We ran DFT-r2SCAN on a (111)-oriented surface of half-Heusler LiAlSi (remark: may be polar) and found that its surface energy γ is 1.03 J/m².

We ran DFT-HSE06 on CdI2-type silicon disulfide and found that its calculated band gap is 2.22 eV.